| Compound | Space group | Case | Theory | Remark | Isotropic ⁶⁹Ga hyperfine coupling a [MHz] | Axial ⁶⁹Ga hyperfine coupling b (A∥ = a + 2b) [MHz] |
|---|---|---|---|---|---|---|
| wurtzite GaN | P6$_3$mc | defect pair of In replacing Ga and Fe replacing Ga (InGa–FeGa), charge +1, spin 2, about Cs symmetry, nucleus: Ga with 4 N at 1.93 to 1.99 Å, 3.16 Å from the atom with the most spin, mean of 2 alike | DD-PBE0 on HSE06 geometries | the isotropic part lacks core polarization | 13.8 | 0.95 |
| beta-Ga$_2$O$_3$ | - | defect pair of an O interstitial and Hf replacing Ga ($\mathrm{O_{i}}$–$\mathrm{Hf_{Ga}}$), charge 0, spin 1/2, on the Ga site with 6 O at a mean 2.00 Å, about C1 symmetry, nucleus: Ga with 6 O at 1.86 to 2.19 Å, 3.34 Å from the atom with the most spin | DD-PBE0 on HSE06 geometries | this charge is never the stable one; the isotropic part lacks core polarization | -30.3 | 0.87 |